Computed values

Q: What does TASK give for Al₂GeS (I4̄2d) (at p = 6 GPa)?
A: The strong-absorption edge at α = 10 × 10⁴ cm⁻¹ is 3.139 eV, the R(589 nm) is 25.02 %, the RI at 589 nm is 3.001, the optical extinction coefficient at a wavelength of 589 nm is 0.001, the RI at 193 nm is 2.034 and the optical extinction coefficient at a wavelength of 193 nm is 2.324.

Task: estimate the r2SCAN result for Mg₂PbSe₂SnTe₂ (P3m1) (-2% (0001) biaxial strain).
Answer: strong-absorption edge at α = 10 × 10⁴ cm⁻¹ 2.352 eV, R(589 nm) 32.31 %, RI at 589 nm 3.630, optical extinction coefficient at a wavelength of 589 nm 0.119, RI at 193 nm 1.699 and optical extinction coefficient at a wavelength of 193 nm 1.647